First-principles data

Within r²SCAN+rVV10, the ligand transfer F* + B(CH3)3 → CH3* + BF(CH3)2, which hands CH3 to a top Al atom (originally bonded to 4 F and 2 O) on amorphous AlOF model (1.39 nm² cell) (remark: one site of one small amorphous model; the starting site has a lower form) is found to have an atomic charge of the reacting Al atom at the transition state from Bader analysis of 2.57 e, an atomic charge of the reacting F atom at the transition state from Bader analysis of -0.88 e, an atomic charge of the reacting B atom at the transition state from Bader analysis of 2.04 e and an atomic charge of the reacting C atom at the transition state from Bader analysis of -0.69 e.
Within r²SCAN+rVV10, the ligand transfer O* + Hacnac → O-H* + acnac* (acnac = 4-iminopent-2-en-2-olate), which hands acnac to a top Al atom (originally bonded to 3 O) on bare alpha-Al2O3(0001) (1.37 nm² cell) is found to have an atomic charge of the reacting Al atom at the transition state from Bader analysis of 2.58 e, an atomic charge of the reacting H atom at the transition state from Bader analysis of 0.55 e and an atomic charge of the reacting N atom at the transition state from Bader analysis of -1.35 e.